With r2SCAN+D4, we obtain for H₃P₂O₂Cl₃ in No. 8 a ρ of 1.80 g/cc and a formation energy ΔE_cp relative to the most competing phases of 81 meV atom⁻¹.